According to LAK with a full core hole on r2SCAN geometries, an O atom (neighbours Ga at 1.91 Å (which has 5 O), In at 2.09 Å (5 O), In at 2.35 Å (6 O), In at 2.40 Å (6 O); 2.88 Å from the defect) at an O vacancy (charge +2; the missing O was bonded to 2 In and 1 Ga; nearest metals In at 2.1 Å, Ga at 2.4 Å, In at 2.8 Å, In at 3.1 Å and In at 3.5 Å) in amorphous In-Ga oxide (In:Ga = 3:1) (1 eV broadening, energy scale calibrated to ZnO's measured peak) (remark: not checked against measurements; a learned potential made the glass; includes a lasting rearrangement of the glass) has an O K-edge XANES peak height (absolute cross section, peak 1 of 5) of 0.89 Mb, an O K-edge absorption cross section at the 2nd of 5 peaks of 0.91 Mb, a maximum cross-section of the 3rd of 5 peaks in the O K-edge absorption spectrum of 0.64 Mb, a photoabsorption cross-section σ at O K-edge peak 4 of 5 of 0.52 Mb and a photoabsorption cross-section σ at O K-edge peak 5 of 5 of 0.35 Mb.

At the HSE06 hybrid DFT level, Br migration by the interstitial mechanism in C [Fd-3m] (path: the lowest for long-range travel, charge -1) (remark: depends on the cell's size) shows a diffusion energy barrier of 5.73 eV.

At the DFT (PBEsol) level, substitutional Co on the Ga site in gallium phosphide GaP (charge state -1, 3 unpaired electrons) (remark: its small supercell probably lowers the symmetry) shows a nearest-neighbor Co–P distance (4 P atoms) of 2.23 angstrom and a Co–P bond-stretching stiffness for each of the 4 P atoms closest to Co of 6.5 eV/Å².

According to DFT (PBEsol), orthorhombic intermetallic LuZn3 [Pnma, no. 62] (r²SCAN geometry, b < a < c setting) has a Fermi velocity averaged over the Fermi surface of 5.28 ×10⁵ m/s.